{"compound": "single gas-phase pair of neutral Sc and Os atoms", "system": "lowest state found, head-on (180° c.m. scattering), c.m. energies", "method": "scalar-relativistic ωB97M-V", "remark": "not checked against measurements", "minimum interatomic separation R_min in a collision at 300 eV [angstrom]": 0.842, "minimum interatomic separation R_min in a collision at 1000 eV [angstrom]": 0.624, "minimum interatomic separation R_min in a collision at 3000 eV [angstrom]": 0.4449}
{"compound": "single gas-phase pair of neutral Mo and Cs atoms", "system": "lowest state found, head-on (180° c.m. scattering), c.m. energies", "method": "scalar-relativistic CCSD(T)", "remark": "not checked against measurements", "minimum interatomic separation R_min in a collision at 30 eV [angstrom]": 1.565, "minimum interatomic separation R_min in a collision at 100 eV [angstrom]": 1.260, "minimum interatomic separation R_min in a collision at 300 eV [angstrom]": 0.983, "minimum interatomic separation R_min in a collision at 1000 eV [angstrom]": 0.715, "minimum interatomic separation R_min in a collision at 3000 eV [angstrom]": 0.513}
{"compound": "an isolated pair of neutral He and Y atoms", "system": "lowest electronic state found, head-on collision, by centre-of-mass energy", "method": "scalar-relativistic Hartree-Fock", "remark": "not checked against measurements", "minimum interatomic separation R_min in a collision at 1 eV [angstrom]": 1.906, "minimum interatomic separation R_min in a collision at 3 eV [angstrom]": 1.560, "minimum interatomic separation R_min in a collision at 10 eV [angstrom]": 1.240, "minimum interatomic separation R_min in a collision at 30 eV [angstrom]": 0.943, "minimum interatomic separation R_min in a collision at 100 eV [angstrom]": 0.648, "minimum interatomic separation R_min in a collision at 300 eV [angstrom]": 0.4403}
{"compound": "an isolated pair of neutral Ga and As atoms", "system": "lowest electronic state found, head-on collision, by centre-of-mass energy", "method": "scalar-relativistic r2SCAN", "remark": "not checked against measurements", "minimum interatomic separation R_min in a collision at 1 eV [angstrom]": 1.773, "minimum interatomic separation R_min in a collision at 3 eV [angstrom]": 1.668, "minimum interatomic separation R_min in a collision at 10 eV [angstrom]": 1.480, "minimum interatomic separation R_min in a collision at 30 eV [angstrom]": 1.259, "minimum interatomic separation R_min in a collision at 100 eV [angstrom]": 1.005, "minimum interatomic separation R_min in a collision at 300 eV [angstrom]": 0.799}
{"compound": "an isolated pair of neutral Al and Ta atoms", "system": "lowest electronic state found, head-on collision, by centre-of-mass energy", "method": "scalar-relativistic MP2", "remark": "not checked against measurements; lacks spin-orbit coupling, which matters here; less sure, as one determinant describes the pair poorly", "minimum interatomic separation R_min in a collision at 1 eV [angstrom]": 1.953, "minimum interatomic separation R_min in a collision at 3 eV [angstrom]": 1.813}
{"compound": "single gas-phase pair of neutral Cu and Ge atoms", "system": "lowest state found, head-on (180° c.m. scattering), c.m. energies", "method": "scalar-relativistic ωB97M-V", "remark": "not checked against measurements", "minimum interatomic separation R_min in a collision at 1 eV [angstrom]": 1.720, "minimum interatomic separation R_min in a collision at 3 eV [angstrom]": 1.627, "minimum interatomic separation R_min in a collision at 10 eV [angstrom]": 1.448, "minimum interatomic separation R_min in a collision at 30 eV [angstrom]": 1.234, "minimum interatomic separation R_min in a collision at 100 eV [angstrom]": 0.996, "minimum interatomic separation R_min in a collision at 300 eV [angstrom]": 0.785}
{"compound": "single gas-phase pair of neutral Cs and Hf atoms", "system": "lowest state found, head-on (180° c.m. scattering), c.m. energies", "method": "scalar-relativistic LDA", "remark": "not checked against measurements", "minimum interatomic separation R_min in a collision at 300 eV [angstrom]": 1.004, "minimum interatomic separation R_min in a collision at 1000 eV [angstrom]": 0.747, "minimum interatomic separation R_min in a collision at 3000 eV [angstrom]": 0.552}
{"compound": "single gas-phase pair of neutral Al and Ag atoms", "system": "lowest state found, head-on (180° c.m. scattering), c.m. energies", "method": "scalar-relativistic r2SCAN", "remark": "not checked against measurements", "minimum interatomic separation R_min in a collision at 1 eV [angstrom]": 1.804, "minimum interatomic separation R_min in a collision at 3 eV [angstrom]": 1.693, "minimum interatomic separation R_min in a collision at 10 eV [angstrom]": 1.491, "minimum interatomic separation R_min in a collision at 30 eV [angstrom]": 1.258, "minimum interatomic separation R_min in a collision at 100 eV [angstrom]": 1.002, "minimum interatomic separation R_min in a collision at 300 eV [angstrom]": 0.764}
{"compound": "an isolated pair of neutral Nb atoms", "system": "lowest electronic state found, head-on collision, by centre-of-mass energy", "method": "scalar-relativistic r2SCAN", "remark": "not checked against measurements", "minimum interatomic separation R_min in a collision at 1 eV [angstrom]": 1.658, "minimum interatomic separation R_min in a collision at 3 eV [angstrom]": 1.609, "minimum interatomic separation R_min in a collision at 10 eV [angstrom]": 1.494, "minimum interatomic separation R_min in a collision at 30 eV [angstrom]": 1.336, "minimum interatomic separation R_min in a collision at 100 eV [angstrom]": 1.117, "minimum interatomic separation R_min in a collision at 300 eV [angstrom]": 0.903}
{"compound": "single gas-phase pair of neutral Lu and Os atoms", "system": "lowest state found, head-on (180° c.m. scattering), c.m. energies", "method": "scalar-relativistic Hartree-Fock", "remark": "not checked against measurements", "minimum interatomic separation R_min in a collision at 300 eV [angstrom]": 0.975, "minimum interatomic separation R_min in a collision at 1000 eV [angstrom]": 0.754, "minimum interatomic separation R_min in a collision at 3000 eV [angstrom]": 0.575}
{"compound": "an isolated pair of neutral Ag and Tl atoms", "system": "lowest electronic state found, head-on collision, by centre-of-mass energy", "method": "scalar-relativistic ωB97M-V", "remark": "not checked against measurements; lacks spin-orbit coupling, which matters here", "minimum interatomic separation R_min in a collision at 1 eV [angstrom]": 2.110, "minimum interatomic separation R_min in a collision at 3 eV [angstrom]": 1.995, "minimum interatomic separation R_min in a collision at 10 eV [angstrom]": 1.791, "minimum interatomic separation R_min in a collision at 30 eV [angstrom]": 1.558, "minimum interatomic separation R_min in a collision at 100 eV [angstrom]": 1.276}
{"compound": "an isolated pair of neutral Se and Pb atoms", "system": "lowest electronic state found, head-on collision, by centre-of-mass energy", "method": "scalar-relativistic MP2", "remark": "not checked against measurements", "minimum interatomic separation R_min in a collision at 300 eV [angstrom]": 0.952, "minimum interatomic separation R_min in a collision at 1000 eV [angstrom]": 0.707}
{"compound": "an isolated pair of neutral N and S atoms", "system": "lowest electronic state found, head-on collision, by centre-of-mass energy", "method": "scalar-relativistic MP2", "remark": "not checked against measurements", "minimum interatomic separation R_min in a collision at 1 eV [angstrom]": 1.166, "minimum interatomic separation R_min in a collision at 3 eV [angstrom]": 1.132, "minimum interatomic separation R_min in a collision at 10 eV [angstrom]": 1.048, "minimum interatomic separation R_min in a collision at 30 eV [angstrom]": 0.921, "minimum interatomic separation R_min in a collision at 100 eV [angstrom]": 0.731, "minimum interatomic separation R_min in a collision at 300 eV [angstrom]": 0.505}
{"compound": "single gas-phase pair of neutral Sc and Ir atoms", "system": "lowest state found, head-on (180° c.m. scattering), c.m. energies", "method": "scalar-relativistic LDA", "remark": "not checked against measurements; lacks spin-orbit coupling, which matters here", "minimum interatomic separation R_min in a collision at 1 eV [angstrom]": 1.504, "minimum interatomic separation R_min in a collision at 3 eV [angstrom]": 1.472, "minimum interatomic separation R_min in a collision at 10 eV [angstrom]": 1.390, "minimum interatomic separation R_min in a collision at 30 eV [angstrom]": 1.254, "minimum interatomic separation R_min in a collision at 100 eV [angstrom]": 1.048}
{"compound": "single gas-phase pair of neutral Ti and Ga atoms", "system": "lowest state found, head-on (180° c.m. scattering), c.m. energies", "method": "scalar-relativistic PBE0", "remark": "not checked against measurements", "minimum interatomic separation R_min in a collision at 1 eV [angstrom]": 1.911, "minimum interatomic separation R_min in a collision at 3 eV [angstrom]": 1.779, "minimum interatomic separation R_min in a collision at 10 eV [angstrom]": 1.530, "minimum interatomic separation R_min in a collision at 30 eV [angstrom]": 1.267, "minimum interatomic separation R_min in a collision at 100 eV [angstrom]": 0.989, "minimum interatomic separation R_min in a collision at 300 eV [angstrom]": 0.742}
{"compound": "single gas-phase pair of neutral Nb and La atoms", "system": "lowest state found, head-on (180° c.m. scattering), c.m. energies", "method": "scalar-relativistic PBE0", "remark": "not checked against measurements", "minimum interatomic separation R_min in a collision at 1 eV [angstrom]": 1.864, "minimum interatomic separation R_min in a collision at 3 eV [angstrom]": 1.800, "minimum interatomic separation R_min in a collision at 10 eV [angstrom]": 1.664, "minimum interatomic separation R_min in a collision at 30 eV [angstrom]": 1.478, "minimum interatomic separation R_min in a collision at 100 eV [angstrom]": 1.221, "minimum interatomic separation R_min in a collision at 300 eV [angstrom]": 0.967}
{"compound": "single gas-phase pair of neutral Co and Ni atoms", "system": "lowest state found, head-on (180° c.m. scattering), c.m. energies", "method": "scalar-relativistic LDA", "remark": "not checked against measurements", "minimum interatomic separation R_min in a collision at 1000 eV [angstrom]": 0.523, "minimum interatomic separation R_min in a collision at 3000 eV [angstrom]": 0.3729}
{"compound": "single gas-phase pair of neutral Si and Rh atoms", "system": "lowest state found, head-on (180° c.m. scattering), c.m. energies", "method": "scalar-relativistic LDA", "remark": "not checked against measurements", "minimum interatomic separation R_min in a collision at 1 eV [angstrom]": 1.521, "minimum interatomic separation R_min in a collision at 3 eV [angstrom]": 1.477, "minimum interatomic separation R_min in a collision at 10 eV [angstrom]": 1.369, "minimum interatomic separation R_min in a collision at 30 eV [angstrom]": 1.207, "minimum interatomic separation R_min in a collision at 100 eV [angstrom]": 0.986, "minimum interatomic separation R_min in a collision at 300 eV [angstrom]": 0.761}
{"compound": "an isolated pair of neutral Br and Lu atoms", "system": "lowest electronic state found, head-on collision, by centre-of-mass energy", "method": "scalar-relativistic LDA", "remark": "not checked against measurements", "minimum interatomic separation R_min in a collision at 1 eV [angstrom]": 1.821, "minimum interatomic separation R_min in a collision at 3 eV [angstrom]": 1.763, "minimum interatomic separation R_min in a collision at 10 eV [angstrom]": 1.628, "minimum interatomic separation R_min in a collision at 30 eV [angstrom]": 1.426, "minimum interatomic separation R_min in a collision at 100 eV [angstrom]": 1.152, "minimum interatomic separation R_min in a collision at 300 eV [angstrom]": 0.908}
{"compound": "an isolated pair of neutral Cr and La atoms", "system": "lowest electronic state found, head-on collision, by centre-of-mass energy", "method": "scalar-relativistic Hartree-Fock", "remark": "not checked against measurements", "minimum interatomic separation R_min in a collision at 3 eV [angstrom]": 2.111, "minimum interatomic separation R_min in a collision at 10 eV [angstrom]": 1.721, "minimum interatomic separation R_min in a collision at 30 eV [angstrom]": 1.407, "minimum interatomic separation R_min in a collision at 100 eV [angstrom]": 1.104, "minimum interatomic separation R_min in a collision at 300 eV [angstrom]": 0.863, "minimum interatomic separation R_min in a collision at 1000 eV [angstrom]": 0.617}
{"compound": "an isolated pair of neutral Mg and Ba atoms", "system": "lowest electronic state found, head-on collision, by centre-of-mass energy", "method": "scalar-relativistic MP2", "remark": "not checked against measurements", "minimum interatomic separation R_min in a collision at 1000 eV [angstrom]": 0.541, "minimum interatomic separation R_min in a collision at 3000 eV [angstrom]": 0.3626}
{"compound": "single gas-phase pair of neutral Ne and Ag atoms", "system": "lowest state found, head-on (180° c.m. scattering), c.m. energies", "method": "scalar-relativistic r2SCAN", "remark": "not checked against measurements", "minimum interatomic separation R_min in a collision at 1000 eV [angstrom]": 0.4886, "minimum interatomic separation R_min in a collision at 3000 eV [angstrom]": 0.3204}
{"compound": "single gas-phase pair of neutral Ti and Pt atoms", "system": "lowest state found, head-on (180° c.m. scattering), c.m. energies", "method": "scalar-relativistic MP2", "remark": "not checked against measurements", "minimum interatomic separation R_min in a collision at 300 eV [angstrom]": 0.852, "minimum interatomic separation R_min in a collision at 1000 eV [angstrom]": 0.636, "minimum interatomic separation R_min in a collision at 3000 eV [angstrom]": 0.4543}
{"compound": "single gas-phase pair of neutral Ne and Na atoms", "system": "lowest state found, head-on (180° c.m. scattering), c.m. energies", "method": "scalar-relativistic r2SCAN", "remark": "not checked against measurements", "minimum interatomic separation R_min in a collision at 1000 eV [angstrom]": 0.3178, "minimum interatomic separation R_min in a collision at 3000 eV [angstrom]": 0.1859}